DFT results

compound, space group, case, theory, remark, result
4H-SiC, P63mc, "N on C's site next to a vacancy of C, on the hexagonal site of C and the quasi-cubic site of C, net spin 1 μB at charge +2 and 0 μB at charge +1", HSE06, "the pair isn't bound at some charges; other motions may carry the capture; such barriers missed their lab check, and real ones can be far lower", "Marcus-theory energy barrier to electron capture, initial charge +2 0.42 eV"
GaN, -, "beryllium dopant on a gallium site neighboring a vacancy on the gallium sublattice, net spin 3 μB at charge -1 and 2 μB at charge -2, in a metastable form at charge -2", HISS, "the spin is unsure; such barriers missed their lab check, and real ones can be far lower", "Marcus-theory energy barrier to electron capture, initial charge -1 0.48 eV; Marcus activation energy for hole capture by the defect in charge state -2 0.77 eV"
AsGa, -, "carbon in an interstitial position, net spin 2 μB at charge 0 and 1 μB at charge -1", HISS, "the spin is unsure; other motions may carry the capture; one vibration describes it poorly; such barriers missed their lab check, and real ones can be far lower", Marcus activation energy for hole capture by the defect in charge state -1 0.36 eV